crystal & space group & system & functional & remark & result & lab value \\
\hline
InGa2AlP4 & Amm2 & -3% biaxial strain in the (100) plane, other dimensions held & GW (G0W0 from PBE) & - & calculated energy band gap 1.75 eV & - \\
NiRuSi$_{2}$ & P2$_{1}$ & under biaxial strain of +0.8% in the (100) plane & DFT-LDA & - & volume per atom 11.9 A^3/atom & - \\
ordered Hg$_{0.5}$Cd$_{0.5}$S & P6$_{3}$mc & - & Stillinger-Weber (force field) & - & K$_{0}$ 65 GPa & - \\
NiO & - & sheet, -2% biaxial strain in its plane & PW91 & - & work function 4.90 eV & - \\
Ge$_{4}$SnS$_{3}$Te$_{2}$ & I4mm & - & DFT (PBE) & - & volume per atom 25.2 A^3/atom & - \\
ScMn6Ge6 & P6/mmm & - & DFT-LDA & - & heat of formation -0.31 eV/atom & - \\
MoHfN$_{2}$ & P$\bar{3}$m1 & under biaxial strain of -1.5% in the (0001) plane & DFT (PBE) & - & cell length a 2.916 Å; c-axis lattice parameter 5.841 Å; mass density 11.68 g cm⁻³; mean distance to the closest neighbouring atom 2.215 Å; shortest Hf nearest-neighbour distance 2.256 Å; d$_{max}$ from Hf to its first coordination shell 2.256 Å & - \\
Fe5Co2PdNi2 & P4/mmm & at 2 GPa & vdW-DF-cx & - & magnetic moment 1.87 μB per atom & - \\
MgCd$_{2}$Se$_{3}$ & P3m1 & +4.5% strain along [1$\bar{1}$00], no Poisson relaxation & r²SCAN0 & - & calculated energy band gap 2.79 eV & - \\
MnCs$_{2}$Te$_{2}$ & Ibam & -4.5% strain along [010], no Poisson relaxation & SCAN & - & magnetic moment 1.00 μB per atom & - \\
Pt$_{2}$PdFe & P4/mmm & at the lattice parameters of FePdNi$_{2}$ & revTPSS & doubtful & average Fermi velocity 3.475 10⁵ m/s & - \\
HgZnS2 & P3m1 & - & SevenNet-0 (machine-learned potential) & - & wavenumber of the lowest-lying optical phonon at the Brillouin zone centre (negative if imaginary) 45.87 cm^-1 & - \\
AlGa$_{2}$Sb$_{3}$ & Imm2 & - & revTPSS & - & calculated energy band gap 0.39 eV & - \\
ScBN$_{2}$ & Pmm2 & - & r²SCAN+rVV10 & - & volume per atom 10.3 A^3/atom & - \\
AlGa$_{2}$BN$_{4}$ & Pm & at the lattice parameters of In$_{2}$AlBN$_{4}$ & DFT (PBEsol) & - & electron effective mass m* 0.22 m0 & - \\
β-quartz GeO$_{2}$ & - & - & hybrid DFT (HSE06) & - & calculated energy band gap 5.30 eV & GeO2 (rutile, P42/mnm): band gap 4.68 eV \\
Fe$_{2}$Ca$_{3}$Li$_{10}$ & P6$_{3}$/mmc & - & DFT (PBE) & - & cell length a 9.851 Å; c-axis lattice parameter 7.814 Å & - \\
ordered Ga$_{0.5}$Al$_{0.5}$Sb & Cm & - & DFT (PBE) & doubtful: it includes the strain energy of another functional's geometry & heat of formation -0.15 eV/atom & - \\
MoP & P-6m2 & - & DFT (PBE) & - & elastic modulus C$_{13}$ 151.5 GPa; elastic modulus C$_{33}$ 481.3 GPa; elastic modulus C$_{44}$ 167.0 GPa; isotropically averaged Drude plasma energy 5.391 eV; ab-plane unscreened plasma frequency 5.088 eV; free-carrier plasma energy in the c direction 5.951 eV & - \\
rock-salt SnS & Fm-3m & +1% biaxial strain in the (001) plane & DFT (PBEsol) & without LO-TO splitting & maximum zone-center phonon frequency (no LO-TO splitting) 33 cm^-1 & - \\
CuPt-ordered InP$_{0.5}$As$_{0.5}$ & R3m & under biaxial strain of +1.5% in the (0001) plane & GFN1-xTB (tight binding) & - & wavenumber of the lowest-lying optical phonon at the Brillouin zone centre (negative if imaginary) 30.84 cm^-1 & - \\
AlIn$_{4}$PSb$_{4}$ & P4mm & - & PET-OMAD-S (machine-learned potential) & - & volume per atom 25.7 A^3/atom & - \\
VCuNa$_{2}$F$_{6}$ & P2$_{1}$/c & - & PBE+U & - & volume per atom 15.3 A^3/atom & - \\
ordered TaAs$_{0.5}$P$_{0.5}$ & P$\bar{6}$m2 & - & DFT (PBEsol) & - & wavenumber of the lowest-lying optical phonon at the Brillouin zone centre (negative if imaginary) 154.1 cm^-1 & - \\
BaAg2TiSe4 & I222 & -3% biaxial strain in the (010) plane & DFT-LDA & doubtful: the gap is so narrow that the bands may be crossed or inverted & calculated energy band gap 0.03 eV & - \\
NiPd & P$\bar{3}$m1 & - & DFT-LDA & - & electronic density of states near the Fermi level (within about 0.2 eV) 2.063 states/eV per atom; average Fermi velocity 1.925 10⁵ m/s; spin polarisation of the electronic states near the Fermi level -73.17 %; largest on-site spin moment 0.802 μ_B & - \\
CdCs$_{4}$AsP & R3m & - & optB86b-vdW & - & heat of formation -0.43 eV/atom & - \\
Sr3Hf2SnO9 & P-3m1 & -1.6% biaxial strain in the (0001) plane & DFT (PBEsol) & - & cell length a 5.683 Å; c-axis lattice parameter 7.169 Å; mass density 7.309 g cm⁻³; mean distance to the closest neighbouring atom 2.191 Å; shortest Hf nearest-neighbour distance 2.030 Å; d$_{max}$ from Hf to its first coordination shell 2.033 Å & - \\
RuV$_{2}$CoO$_{6}$ & R3 & - & DFT-LDA & - & magnetic moment 0.30 μB per atom & - \\
GeSc4Te7 & P-3m1 & +1.6% biaxial strain in the (0001) plane & HSEsol & - & calculated minimum vertical band gap 1.638 eV & - \\
alpha-PbCsBr$_{3}$ & - & under biaxial strain of +1.5% in the (001) plane & PET-MAD-S 1.6 (machine-learned potential) & - & E$_{strain}$ 2.831 meV atom⁻¹; avg. in-plane stress (+ = tension) 0.705 GPa & - \\
ordered AlAs$_{0.875}$Sb$_{0.125}$ & Pm & -1.2% uniaxial strain parallel to [010] & GFN1-xTB (tight binding) & - & E$_{strain}$ 0.714 meV atom⁻¹; uniaxial stress (+ tensile, − compressive) -0.909 GPa & - \\